- insertion reaction InCl3 + GeH2 → In(GeH2Cl)Cl2 in the gas phase: CCSD(T)//ωB97X-D3(BJ) ΔH of reaction at 298 K -184.6 kJ mol⁻¹